Q: What does RPBE//r²SCAN+rVV10 give for the reaction O-SiMe2(NMe2)* + O3 → O-SiMe2(NMeCH2-OOOH)* (oxidant's insertion; following O-H* + SiMe2(NMe2)2 → O-SiMe2(NMe2)* + HNMe2; the grafted Si is bonded to one O of the surface) on α-cristobalite SiO2(101) with 4.9 single silanols per nm² (1.63 nm² cell) (remark: not checked against measurements; a lower path may exist; one determinant describes ozone poorly)?
A: The transition-state energy relative to the separated reactants is -0.06 eV and the reverse barrier height E$_b$,rev is 1.40 eV.